Simulation summary

crystal & symmetry & case & theory & remark & result \\
\hline
polar o-phase (Pca21) Hf$_{0.5}$Zr$_{0.5}$O$_2$ (010) film with 6 layers of metal ions and vacuum on both sides & - & P ∥ c, alternating Hf/Zr planes, 2 O_ads (peroxo) per face per 27 Å² & r2SCAN+rVV10 & not checked against measurements & spacing between cation layers 1 and 2 (counted from the face with the higher vacuum level) 2.353 Å; spacing between cation layers 2 and 3 (counted from the face with the higher vacuum level) 2.693 Å; spacing between cation layers 3 and 4 (counted from the face with the higher vacuum level) 2.353 Å; spacing between cation layers 4 and 5 (counted from the face with the higher vacuum level) 2.682 Å; spacing between cation layers 5 and 6 (counted from the face with the higher vacuum level) 2.440 Å \\
Sn-for-Si substitution near the SiO$_2$/Si$_3$N$_4$ interface & - & a-SiO$_2$ side, 1.2 Å from interface 2, local coordination 1 N + 3 O & hybrid DFT (HSE06) & one site in one model; shallow levels aren't counted & stable charge with the Fermi level at the VBM of amorphous Si3N4 0.00 e; stable charge with the Fermi level at the CBM of amorphous Si3N4 -2 e \\
SiF4 adsorbed on bare bixbyite In2O3(111) & - & coverage 0.56 per nm², reacted: split into SiF3 (on O) and F (on In), 1 Si-F bond opened & HSE06-D3//r2SCAN+rVV10 & not checked against measurements; other products may be lower & reactive adsorption energy from the gas (negative if exothermic) -1.87 eV \\
Al$_3$Lu & No. 221 & complex formed by a Lu monovacancy and interstitial C & DFT-PBEsol & not checked against measurements & formation energy relative to that of C's most stable site (extreme Al-rich limit, where a native defect costs no energy) 0.25 eV; formation energy relative to that of C's most stable site (extreme Lu-rich limit, where a native defect costs no energy) 3.03 eV; formation energy relative to that of C's most stable site (chemical potentials midway between their two extremes) 1.64 eV \\
monoclinic HfO2 & P21/c & Ba on Hf's site next to interstitial Cu, charge 0, spin 1/2, about C1 symmetry, nucleus: Cu with 4 O at 1.90 to 1.93 Å and 2 Hf at 2.55 to 2.56 Å, part of the defect and with the most spin & r2SCAN on HSE06 geometries & - & net spin on the atom (in its Voronoi cell) 0.558 electrons \\
third transition state in the aqueous cleavage of the Si-N bond of Si(NH2)2(OH)-N(SiH3)2 (a cluster model of silicon nitride) by F⁻ with NH4⁺ & - & 3 further explicit waters, etchant at 1 mol/L, its parts already together, associative path; at this point: Si-O forms and H transfer & ωB97M-V/SMD//B3LYP-D4 & - & Si-N Wiberg bond order (bond to the leaving group) 0.68; intrinsic atomic orbital charge on the central Si 1.81 e; intrinsic atomic orbital charge on the leaving N -1.34 e; Si-O Wiberg bond order (forming bond) 0.12 \\
reaction Ru(dmbd)(CO)3* → Ru(dmbd)(CO)2* + CO* on Ru(10-15) precovered with 1.2 dmbd per nm² & - & 1.69 nm² cell, dmbd: 2,3-dimethylbutadiene & r2SCAN+rVV10//rev-vdW-DF2 & the same calculation in rev-vdW-DF2 missed its lab check on clean surfaces' barriers; an adsorbed state may be short-lived; only an estimate, as no saddle converged & activation barrier from the adsorbed reactant 0.25 eV \\
O out-diffusion at the Si/Ti-terminated (131) face of C54-type TiSi$_2$ & - & axes a < b < c, the most weakly bound atom of an adsorbed layer of 9.5 O atoms/nm² (7 per cell), with the others left on the surface, from its most stable site up to 2.15 Å deep to that on the surface & rev-vdW-DF2 & not checked against measurements & overall barrier (without zero-point energy) 0.75 eV; zero-point correction to the barrier -0.03 eV; rate prefactor (300 °C) 8.2e+12 s⁻¹ \\